Computed values

[SevenNet-0 (machine-learned potential)] CaB2Se4 (Cccm, orthorhombic) (remark: without LO-TO splitting): top zone-centre optical mode = 600 cm⁻¹
[RPA@PBEsol] SnLiCo2 (Fm-3m, cubic) (remark: doubtful: it includes the strain energy of another functional's geometry): ΔH_f = -0.03 eV/atom
[MACE-MPA-0 (machine-learned potential)] TaTi2SiC4 (P3m1), -2.4% uniaxial strain along [0001] (remark: without LO-TO splitting): top zone-centre optical mode = 597 cm⁻¹
[DFT-LDA] GaIn5S8 (I-4, tetragonal), +2% strain along the [110] axis, no transverse cell relaxation: computed electronic band gap = 0.00 eV
[r2SCAN0] LiBa4AuC2O10 (I-42m): cell volume per atom = 14.3 Å3/atom
[SevenNet-l3i5 (machine-learned potential)] RuIr5 (Cmmm), +2% biaxial strain in the (001) plane (remark: without LO-TO splitting): top zone-centre optical mode = 218 cm⁻¹
[MACE-MPA-0 (machine-learned potential)] Ag2NiY3 (C2/m, monoclinic): cell volume per atom = 22.8 Å3/atom
[rVV10] 2H-tungsten(IV) telluride, uniaxially strained by -1.6% along [0001] (remark: without LO-TO splitting): top zone-centre optical mode = 232 cm⁻¹
[AM05] SnGeAs2 (I-42d, tetragonal): cell volume per atom = 24.2 Å3/atom
[DFT-LDA] Co3Al3Ta2 (C222, orthorhombic): DOS near E_F (about ±0.4 eV) = 1.014 states/eV per atom, largest on-site spin moment = 0.000 Bohr magnetons
[OFR2] Co3Ni2Cu (P4/mmm, tetragonal), fixed PtNi2Co3 cell: net magnetization = 1.13 μB per atom
[HSE06+D3(BJ)] NbTiSe4 (P2/m, monoclinic): softest optical mode frequency at q = 0 (negative if unstable) = 123.6 cm⁻¹